Computed values

Formula & Space group & System & Functional & Remark & Defect formation enthalpy ΔH$_{f}$ [eV] \\
\hline
Al$_{3}$NAsSb & Cm & neutral N vacancy (site 1 of 2), 36-atom supercell, elemental reference states & vdW-DF2 & doubtful: it includes the strain energy of another functional's geometry & 2.05 \\